Computed values

crystal	space group	case	functional	remark	result
Hf<sub>2</sub>Si	I4/mcm, No. 140	stoichiometric crystal	PBEsol + transition-state theory with r²SCAN vibrations	the same calculation in r2SCAN missed its lab check on diffusion in compounds; a lower path may exist	E<sub>a</sub> of the formula-unit net-transport diffusivity (not tracer) at 300 °C, ⊥ c 6.12 eV; log10 of the mass-transport (not tracer) diffusion coefficient of whole formula units in cm²/s at 100 °C in the basal plane -81.7; log10 of the mass-transport (not tracer) diffusion coefficient of whole formula units in cm²/s at 300 °C in the basal plane -52.8; log10 of the mass-transport (not tracer) diffusion coefficient of whole formula units in cm²/s at 400 °C in the basal plane -44.8
ScAl	Pm-3m, No. 221	0.2 at.% excess Sc	r²SCAN + transition-state theory with r²SCAN vibrations	this method missed its lab check on diffusion in compounds; a lower path may exist	diffusion activation energy Q at 300 °C for net transport of entire formula units (not tracer diffusion) 2.65 eV; log10 of the mass-transport (not tracer) diffusion coefficient of whole formula units in cm²/s at 100 °C -35.9; log10 of the mass-transport (not tracer) diffusion coefficient of whole formula units in cm²/s at 300 °C -23.4; log10 of the mass-transport (not tracer) diffusion coefficient of whole formula units in cm²/s at 400 °C -20.0; frequency factor D<sub>0</sub> for net diffusion of complete formula units, not tracer diffusion 0.7 cm²/s; formula-unit diffusion activation volume for net mass transport, not tracer diffusion 1.16 atomic volumes
IrSi	Pnma	0.2 at.% excess Si	RPBE + transition-state theory with r²SCAN vibrations	the same calculation in r2SCAN missed its lab check on diffusion in compounds; the perfect crystal would probably distort at 0 K; a lower path may exist; the crystal distorts easily, so it may depend on the cell; may not be converged with the cell's size	local Arrhenius slope −k<sub>B</sub> ∂ln D/∂(1/T) at 300 °C for net-transport, non-tracer D of whole formula units along c 2.87 eV; base-10 logarithm of the formula-unit diffusion coefficient for net, non-tracer transport parallel to c, in cm²/s, at 100 °C -43.1; base-10 logarithm of the formula-unit diffusion coefficient for net, non-tracer transport parallel to c, in cm²/s, at 300 °C -29.5; base-10 logarithm of the formula-unit diffusion coefficient for net, non-tracer transport parallel to c, in cm²/s, at 400 °C -25.8
TiSi<sub>2</sub>	Fddd, No. 70	stoichiometric crystal, with a the shortest axis and c the longest	PBEsol + transition-state theory with r²SCAN vibrations	the same calculation in r2SCAN missed its lab check on diffusion in compounds; leaves out a mechanism that could be faster; a lower path may exist	E<sub>a</sub> of the formula-unit net-transport diffusivity (not tracer) at 300 °C, ∥ b 5.15 eV; log10[D<sub>f</sub>.u. (cm² s⁻¹)] for net mass transport, not tracer diffusion, at 100 °C, ∥ b -67.3; log10[D<sub>f</sub>.u. (cm² s⁻¹)] for net mass transport, not tracer diffusion, at 300 °C, ∥ b -43.1; log10[D<sub>f</sub>.u. (cm² s⁻¹)] for net mass transport, not tracer diffusion, at 400 °C, ∥ b -36.4